{"compound": "tetragonal WRu4Al3", "space_group": "I4/mmm, #139", "system": "V_Al^0 (site 2 of 2), 32-atom cell", "method": "HSE12", "N(E) within ~0.4 eV of EF [states/eV per atom]": 0.328}
{"compound": "rhombohedral FeGa", "space_group": "R-3m, #166", "method": "r²SCAN+rVV10", "N(E) within ~0.4 eV of EF [states/eV per atom]": 0.442, "near-EF spin polarization [%]": -58.98, "highest spin moment of any atom [μB]": 2.710}